According to RPBE on r2SCAN+rVV10 geometries, a shorted capacitor of polar (Pca21) Hf0.5Zr0.5O2 (001) between W(110) electrodes (8 cation planes thick, ordered alloy, bcc W strained to fit the film, single domain, polarization counted from cubic fluorite, with Si in place of all the outermost cations at its top interface) (remark: not checked against measurements; an interface reacted) has an average electron barrier of the two contacts, poled up minus poled down of -0.51 eV. At the r2SCAN ΔSCF on r2SCAN+rVV10 geometries level, an F atom (in C5HF6O2; bonded to C; one of 6 alike) of reacted hexafluoroacetylacetone (enol) (split into C5HF6O2 (on Hf) and H (on O)) on aminated m-HfO2(001) with 3.8 bridging NH2/nm² and 3.8 bridging OH/nm² (coverage 0.95 per nm²) (remark: its lab check passed, but had no case like this; the surface is metastable, as it has a lower form; other products may be lower) shows a F 1s core-level binding energy (CLBE, from the surface's pre-adsorption vacuum level, aligned to one measured peak) of 692.72 eV. At the ωB97X-D3(BJ) level, the transition state of the gas-phase reaction Ru(cymene) + C6H5OH → RuH(OC6H5)(cymene) (triplet path; second reactant: a molecular model of a phenolic hydroxyl; surface modeled: an oxidised carbon mask, or a resist; cymene: p-cymene) (remark: another of the model's groups binds in the highest saddle, which may lie too low) shows a H···O separation in the bond undergoing cleavage of 1.45 Å, a H-O Mayer bond order (breaking bond) of 0.28, a length of the forming Ru–H bond of 1.71 Å, a Mayer bond order of the incipient Ru···H bond of 0.63, a length of the forming Ru–O bond of 2.59 Å and a Mayer bond order of the incipient Ru···O bond of 0.19. At the r2SCAN+rVV10 level, W(CO)6 adsorbed on amorphous Al2O3 with 7.2 F per nm² (coverage 0.90 per nm², intact) (remark: not checked against measurements; one small patch, and a learned potential made the glass; the surface is metastable, as it has a lower form) shows an adsorption energy E_ads (negative = exothermic) of -0.97 eV. According to r²SCAN, an O atom (bonded to 1 Si at 1.86 Å, 2 Hf at 2.19 to 2.43 Å and 2 Ti at 2.42 to 2.43 Å; bonded to the added Si; 1.3 Å outside the electrode's outer plane that the polarization points towards) at Si on Ti's site (in the electrode's outer plane that the polarization points towards) in a stack of orthorhombic Hf0.5Zr0.5O2 thin film between (111)-oriented TiN electrodes, with 5.6 additional oxygen atoms per square nanometer (remark: one small model of the interface; the oxide has a head-to-head domain wall) has a ground-state Bader charge of O of -1.53 e. At the r²SCAN level, O_P-Si_In in indium(III) phosphide (InP) (in its lowest form at each charge) shows a defect relaxation volume for q = 0 of -33.8 Å3, a (dE_f/dε_∥)_min over orientations, (001) biaxial strain, tension positive, q = 0 of 62 meV/%, a max. slope of formation energy vs. (001) biaxial tensile strain across orientational variants of the defect, charge 0 of 267 meV/%, a rate of change of the formation energy with uniaxial-stress tensile strain along [110], q = 0, lowest value over orientations of -2 meV/% and a strain derivative of the defect formation energy for uniaxial stress along [110] (tensile strain positive), charge state 0, maximum over defect orientations of 154 meV/%. At the r2SCAN ΔSCF level, a hydroxyl's O at an O vacancy holding two H (charge +2) in a-In–Ga–Zn–O with cation ratio In:Ga:Zn = 2:3:1 (remark: a learned potential made the glass; without the cell's charged background, about 0.2 eV higher per unit of positive charge; some sites include a lasting rearrangement of the glass) shows a mean O 1s core-level binding-energy shift over 8 sites (relative to the O mean in the defect-free film) of 1.54 eV, a lowest O 1s core-level shift among 8 sites, relative to the mean O 1s binding energy of the defect-free film of 1.33 eV and an O 1s core-level binding energy shift relative to the O average in the defect-free film (maximum over 8 sites) of 2.36 eV. At the rev-vdW-DF2 with HSE06 band edges level, the Ru_Al defect in Al3InP4 (P-43m, cubic) (an ordered alloy, with the pure elements as reservoirs) (remark: not checked against measurements) shows a defect formation enthalpy with the Fermi energy at midgap of 2.72 eV and a defect charge state q (E_F at midgap) of 0.00 e. At the BEEF-vdW on rescaled rev-vdW-DF2 geometries level, one ruthenium atom incorporated on the titanium sublattice of TiSi at 0.4 Å below the Si/Ti-terminated (210) face (axes b < c < a) (remark: the same calculation in rev-vdW-DF2 missed its lab check on pure metals) shows a Ru_Ti defect formation energy with chemical potentials from solid Ru and solid Ti of 0.23 eV and an energy of the impurity at this site relative to the same kind of site 5.1 Å deep (negative means more stable here) of -1.01 eV. According to optB86b-vdW on r2SCAN geometries, interstitial In in ZrSi2 (Cmcm) (remark: not checked against measurements; it pushes an atom of Si off its site) has a dissolution energy of In, referenced to bulk In of 3.92 eV. According to HSE06-D3(BJ)//r2SCAN+rVV10, the reaction AlCl3 → AlCl2* + Cl* (dissociative adsorption) on bare Si(100), with buckled dimers (p(2×2)) (1.18 nm² cell) (remark: its k-points omit Γ, so the gap may be too wide) has a theoretical E_gap (thin slab, incl. surface states, before reaction) of 0.80 eV, a highest occupied level of the slab relative to the vacuum level before the reaction of -5.50 eV, a lowest unoccupied energy level of the starting slab with respect to vacuum of -4.70 eV and a theoretical band gap E_g of the thin slab with its surface states in the product-adsorbed configuration of 0.68 eV. At the r2SCAN+rVV10 level, a single W adatom on two layers of pseudomorphic Ti on Ta(110) (remark: this method missed its lab check on metal adatoms; the added element's arrangement is assumed) shows an E_ads (vs. isolated atom, negative = bound) of -5.619 eV.